crystal  case  method  remark  0 K dissociation energy [eV]
gas-phase dissociation MnCp(CO)2(NH3)⁻ (in loosely held pieces) → Mn(CO)2(NH3) + Cp⁻  -  ωB97M-V//ωB97X-D3(BJ)  not checked against measurements; the double hybrid and the other functionals disagree; spin-contaminated  2.56
the gas-phase dissociation AsCl2(hmds)⁺ → AsCl2⁺ + hmds  hmds: bis(trimethylsilyl)amido  ωB97M-V//ωB97X-D3(BJ)  not checked against measurements  3.22